r²SCAN+rVV10 run on monoclinic HfRb₃Te₆U₂ [C2/m] finished: computed band gap in the presence of spin-orbit coupling = 0.00 eV